{"compound": "Pb6Te3SeS2", "space_group": "Pmmm", "method": "DFT (r2SCAN)", "remark": "doubtful: the cell and its end members may not have kept one structure", "Pb2TeSe–Pb2TeS mixing energy (Pmmm endmembers as reference) [meV atom⁻¹]": 7.17}